{"formula": "(110)-oriented Al1 In1 Pd2 surface", "sg": "P4/mmm", "case": "4.3 Å thick", "xc": "MVS", "computed band gap [eV]": 0.00}